RPBE//rev-vdW-DF2 gives the reaction SiH2N(CH3)2* → N(CH3)2* + SiH2* on Si-terminated C49-TiSi2(021) (axes a < c < b) (remark: not checked against measurements) a ΔE_rxn (species adsorbed separately) of -0.28 eV.
HSE06-D3(BJ)//r2SCAN+rVV10 gives the reaction O-SiMe2(NMe2)* + MeOH → O-SiMe2(OMe)* + HNMe2 (co-reactant's ligand exchange; following O-H* + SiMe2(NMe2)2 → O-SiMe2(NMe2)* + HNMe2; the grafted Si is bonded to one O of the surface) on SiO₂(101) surface (α-cristobalite) bearing 4.9 OH/nm² as single silanols (cell cross-section 1.63 nm² parallel to the surface) (remark: not checked against measurements; the by-product is still bonded) an E_rxn with the gaseous product still adsorbed, relative to the separated reactants of 0.43 eV.